At the harmonic transition-state theory on rev-vdW-DF2 level, the reaction CHNC* → CNC* + H* on Co(0001) (remark: this method missed its lab check on barriers) shows a log10 of the rate constant of the forward reaction in s⁻¹ at 200 °C of 7.6, a log10 of the rate constant of the forward reaction in s⁻¹ at 300 °C of 8.5, a log10 of the rate constant of the forward reaction in s⁻¹ at 400 °C of 9.2 and a common logarithm of the rate constant of the back reaction in s⁻¹ per site, at 300 °C and unit coverages of 8.3. At the PBEsol level, SrTiO₃ perovskite (2 In_Ti + 1 O vacancy per 4 f.u.) (lowest-energy configuration found, relaxed at zero stress, space group Cm, pseudocubic axes a ≤ b ≤ c, single domain, clamped, 0 K) (remark: the same calculation in r2SCAN+rVV10 missed its lab check; omits the quantum motion that keeps real SrTiO3 non-polar) shows a dielectric constant along a between fields of ±1 MV/cm of 40.0, a change in a-axis polarization from 0 to 1 MV/cm of 3.45 μC/cm² and a stored energy density ∫E dP from 0 to 1 MV/cm along a of 1.65 J/cm³. According to ωB97X-D3(BJ), the gas-phase silylation Rh(C2H4)2Cp + SiH4 → Rh(C2H4)2(SiH3) + CpH has a r(Rh–C) of the reacting bond in the first reactant of 2.20 Å, a Rh–C Mayer bond order in the first reactant (reacting bond) of 1.83, a Rh Hirshfeld charge (first reactant) of 0.37 e, a d(H–Si) of the reacting bond in the second reactant of 1.48 Å and a H–Si Mayer bond order in the second reactant (reacting bond) of 0.96. According to ωB97M-V//ωB97X-D3(BJ), gaseous Nb(OMe)⁺ (cation of: methoxoniobium) has a spin multiplicity of the ground state of 4. According to optB88-vdW//rev-vdW-DF2, the reaction Ti(NH3)Br4* → Ti(HBr)(NH2)Br3* on N/Ti-terminated TiN(100) (remark: the same calculation in rev-vdW-DF2 missed its lab check; further bonds break past the saddle) has a forward activation barrier from the adsorbed reactant of 1.49 eV. At the r2SCAN+rVV10//rev-vdW-DF2 level, the reaction RhCp(CO)2* + O* → RhCp(CO)* + CO2* on Rh(111) precovered with 5.1 O per nm² (1.57 nm² of surface per periodic cell) (remark: the same calculation in rev-vdW-DF2 missed its lab check on clean surfaces' barriers; the barrier may be too high, as the path starts above the reactants' lowest state; the slab's lower magnetic state isn't used) shows a transition-state energy relative to the separately adsorbed reactants of 1.46 eV. At the DD-r2SCAN level, Cr on Ti's site in anatase TiO2 in I41/amd (in its lowest form at each charge) (remark: the supercell may bias an open shell's anisotropy; not checked against measurements) shows a strain derivative of the defect formation energy, dE_f/dε, for biaxial tension in the (001) plane, q = -1, EF at the VBM of -87 meV/% and a linear coefficient of E_f(ε) for uniaxial stress in the [100] direction, ε > 0 in tension, charge state -1, εF at the VBM of -35 meV/%. At the r2SCAN+rVV10 level, wurtzite Al₀.₆₇Sc₀.₃₃N with substitutional Ca (8.33% of cations) and substitutional O (8.33% of anions) (0 GPa, Al₂₈Sc₁₆Ca₄N₄₄O₄ quasirandom supercell, single configuration) shows a clamped static relative permittivity perpendicular to the c axis of 9.68 and an ε∥(0) for E ∥ c at fixed strain of 12.98. According to rev-vdW-DF2 on r2SCAN+rVV10 geometries, one Sn atom on free-standing monolayer InSe with one Se vacancy in the upper face (remark: the same calculation in r2SCAN+rVV10 missed its lab check) has an E_ads at the most favorable site, referenced to the isolated atom, positive for binding of 2.60 eV, an ETS − E_free atom for penetration through the sheet of -0.62 eV, an energy of the lowest-energy site referenced to the adatom on the pristine sheet of -1.09 eV and an ETS for penetration vs. adatom on the pristine sheet of 0.89 eV. According to HSE06 ΔSCF, a Si atom (bonded to 4 O at 1.61 to 1.63 Å; 1.2 Å into the amorphous SiO2 from the interface) in a stack of SiO2 on Si0.5Ge0.5(001) strained to Si (remark: atoms' shifts narrowly missed their lab check; one small model of the interface; the alloy is an ordered stand-in; the frozen core made Si's shifts 12% too large in test molecules; includes this model's interface dipole) has a Si 2p BE shift (reference: mean peak position inside the Si₀.₅Ge₀.₅) of 3.75 eV. According to r2SCAN+rVV10, antipolar orthorhombic (Pbca) ZrO₂ doped with 3.12 cat.% Sr, charge-compensated by oxygen vacancies on 1.56% of the O sites (lattice-matched to the polar phase's (111) plane under +1% biaxial strain, own minimum-energy orientation, cation disorder from a single Zr₃₁SrO₆₃ SQS) has a volume/cation of 34.48 Å³ and a σ∥ (mean in-plane stress, tensile positive) of 4.3 GPa. At the r2SCAN-D4//ωB97X-D3(BJ) level, the gas-phase bond fission of GaClI₂ yielding GaClI + I (remark: not checked against measurements) shows a bond dissociation energy (BDE) at 0 K of 2.79 eV. At the ωB97M-V/SMD//B3LYP-D4 with no outer waters level, the aqueous conversion of [RuOF4(OH)]⁻ (octahedral, singlet) to [RuOF4(OH)]⁻ (octahedral, triplet) (remark: not checked against measurements) shows a standard free energy change ΔG° at 25 °C of 14.5 kJ/mol. At the scalar-relativistic r2SCAN level, a pair of neutral K and Xe atoms in vacuum (interaction energy as a fraction of the bare internuclear repulsion, lowest state identified) (remark: not checked against measurements) shows an interatomic screening function at 3.25 Å separation of 4.1e-05, an interatomic screening function at 3.5 Å separation of 2.21e-05 and an interatomic screening function at 3.75 Å separation of 1.26e-05. According to HSE06, a-In-Ga-Zn-O (In:Ga:Zn = 5:1:3) containing an H_i defect (sample #4, 168 atoms) (remark: a learned potential made the glass; the activation energy is too high, to judge by measurements) has a long-range migration enthalpy Em from the ground-state site, q = +1 of 1.45 eV. According to PBEsol ΔSCF on r2SCAN+rVV10 geometries, a surface Si atom (bonded to 3 Si, and to Si of the adsorbate; 0.3 Å below the adsorbate-free surface's top heavy atom) beside reacted SiH(NMe2)3 (split into C4H13N2Si (on Si) and C2H6N (on Si)) on bare Si(100) slab with p(2×2) dimer buckling (surface coverage 0.85 nm⁻²) (remark: its lab check passed, but had no case like this; other products may be lower) has a Si 2p3/2 BE (vs. E_vac of the adsorbate-free surface, one-point calibration to experiment) of 104.55 eV and a ΔBE(Si 2p3/2) vs. the substrate peak of 0.21 eV. At the HSE06//r2SCAN+rVV10 level, the removal of one surface atom as SiF4(g) on reconstructed clean β-Si₃N₄(0001) surface after replacement of 2.7 N atoms per nm² with 3 F each (simulation cell with a 1.50 nm² cross-section parallel to the surface) (remark: not checked against measurements; a rebuilt layer, which a real surface needn't reach; an upper bound; this coverage is unstable against its neighbours, or a lower structure was missed) shows an energy cost of removal at the easiest site found, with any ligands abstracted from the surface of 5.17 eV. At the LDA level, a 5-layer stack of MoS2 in AbA BaB CbC BaB AbA stacking (stacking written from the bottom layer up, anion sites capitalized) (remark: not checked against measurements; the LDA lacks long-range dispersion) shows an interlayer binding energy per interface of 12.73 meV Å⁻². According to r2SCAN, wurtzite GaN co-doped with Zn (8.33% of cation sites) and Ta (4.17% of cation sites) (σ = 0, monodomain, single SQS configuration, Ga₄₂Zn₄Ta₂N₄₈) (remark: not checked against measurements) has an elastic constant C11 of 338 GPa, an elastic constant C12 of 130 GPa, an elastic constant C13 of 100 GPa, an elastic constant C33 of 366 GPa and an elastic constant C44 of 90 GPa. According to r2SCAN with HSE06 band edges, platinum substituting for tantalum in B-tantalum pentoxide in C2/c (best-case growth conditions for incorporation, μ_Pt = 0 eV and μ_Ta = -8.07 eV with the elemental standard states as zero) (remark: not converged with the cell's size; not checked against measurements) has an E_f(q = +3, EF = E_VBM) of -0.41 eV. At the HSE06 on r2SCAN geometries level, a 3C-SiC crystal (F-43m) with 1.5×10²¹ arsenic atoms per cubic centimeter incorporated on 3.12% of its carbon sites (periodically repeated neutral dopants, lattice constants fixed at the undoped r2SCAN values, no SOC) (remark: this method missed its lab check) shows a calculated change in Eg with doping (host-like valence edge to host-like conduction edge) of -0.206 eV. At the PBE0-D3(BJ) level, gaseous [In(NHMe)3]2 shows a min. d(In-N) (central atom–ligand) of 2.044 Å, a longest In–N coordination distance at the In center of 2.227 Å, an intrinsic atomic orbital charge on the central In of 1.08 e, a net Bader charge on the In center of 1.65 e and a central atom–central atom distance of 3.268 Å. At the PBE0-D3(BJ)/SMD//B3LYP-D4 level, the aqueous cleavage of the Si-Si bond of SiH(OH)-SiH2 in the ring SiH(OH)(SiH2)3 (a cluster model of amorphous silicon) by HF2⁻ (3 additional explicit H₂O, etchant at 1 mol L⁻¹, associative reaction path) (remark: this method missed its lab check) shows a free energy of the product complex with respect to the isolated reactants at 25 °C of -117.7 kJ/mol. At the rev-vdW-DF2 level, the reaction RuF5* + AlH2* → RuF4* + AlH2F* on Al-terminated RuAl(100) (remark: this method puts whole depositions too far uphill) shows an energy change of the surface reaction, each species adsorbed on its own of -2.12 eV. At the r2SCAN+rVV10 level, wurtzite GaN with Ca on 8.33% of the cation sites and Ti on 8.33% of the cation sites ((0001) film at -2% biaxial strain, one quasi-random Ga40Ca4Ti4N48 cell) shows a volume/cation of 23.02 Å³, a lattice constant ratio (c/a) of 1.662, a ⟨u⟩ of 0.3741 and a σ∥ (mean in-plane stress, tensile positive) of -7.7 GPa. According to HSE06 ΔSCF on r2SCAN+rVV10 geometries, an Al atom (bonded to 2 C and Cl, and to O of the surface) of intact adsorbed AlMe2Cl on amorphous HfO2 with 6.7 OH per nm² (coverage 0.84 per nm²) (remark: not checked against measurements; one small patch, and a learned potential made the glass) has a ΔEB(Al 2p3/2) relative to gaseous Me2AlCl (reference Al bound to 2 C and Cl) of -3.00 eV. At the r2SCAN+rVV10 level, Ni(CO)₄ on hydroxylated α-cristobalite SiO₂(101) with 4.9 Q3 silanols per nm² (molecularly adsorbed at 0.61 per nm²) shows an E_def(surface) of 0.08 eV, an adsorbate contribution to the deformation energy of 0.01 eV, an interaction energy of adsorbate and substrate frozen in their adsorbed geometries of -0.59 eV and a nonlocal dispersion contribution to the adsorption energy of -0.30 eV. At the transition-state theory on r2SCAN+rVV10 level, the reaction HfCl4 → HfCl3* + Cl* at a full inhibitor layer of aniline (bound by aniline + OH* → C6H6N* + H2O; 4.2 per nm²), less one molecule per cell, on Cu2O(100) with 5.6 bridging OH per nm² (a model of copper's native oxide) (1.43 nm² cell, gas at 10 Pa) (remark: not checked against measurements; a lower path may exist; from a constrained structure, not a true saddle; the top may be a constrained point on the way into the layer; with estimated vibrations) shows an Arrhenius Ea of the reaction from the adsorbed state at 250 °C of 0.78 eV, a log10 of the forward prefactor in s⁻¹ at 250 °C, with the adsorbed state as the initial state of 13.5, a log10[k(250 °C)/s⁻¹] for the adsorbed precursor state reacting of 5.9, a decadic logarithm of the reverse reaction rate constant, k in s⁻¹, at 250 °C of 2.3 and a log10 of the site-normalized forward reaction rate in s⁻¹ at 250 °C, treating the reaction as irreversible of 4.1. According to PBE0-D3(BJ)//ωB97X-D3(BJ), gaseous MoBr2(CO)⁻ (quartet, anion of: dibromo(carbonyl)molybdenum) (remark: the doublet is spin-contaminated, so the true gap may differ much) has a relative electronic energy of the doublet state (quartet = 0) of 0.25 eV. According to binary-encounter-Bethe (BEB) theory on Hartree-Fock orbitals with an ωB97M-V threshold, gaseous AlCl(NHMe) (name: chloro(methylamido)aluminium) (remark: not checked against measurements) has an electron-impact ionisation rate coefficient for Maxwellian electrons at kT = 2 eV of 4.9e-16 m³/s, an electron-impact ionisation rate coefficient for Maxwellian electrons at kT = 3 eV of 3.2e-15 m³/s, an electron-impact ionisation rate coefficient for Maxwellian electrons at kT = 5 eV of 1.8e-14 m³/s and an electron-impact ionisation rate coefficient for Maxwellian electrons at kT = 10 eV of 8.6e-14 m³/s. At the ωB97X-D3(BJ) level, gaseous ZnCl2(SMe2)⁺ (doublet, in loosely held pieces, cation of: dichloro(dimethyl sulfide)zinc) shows a minimum Zn-Cl distance of 2.060 Å and a Zn–S interatomic distance of 4.327 Å. According to HSE06 on r2SCAN geometries, S-substituted GaAs (F-43m, As-site dopant fraction 6.25%, dopant concentration 1.4×10²¹ cm⁻³) (periodically repeated neutral dopants, lattice constants fixed at the undoped r2SCAN values, no SOC) (remark: not checked against measurements) has a free-electron density normalized to the dopant density (n/N_dop) of 1 and a calculated host bandgap before doping of 1.300 eV.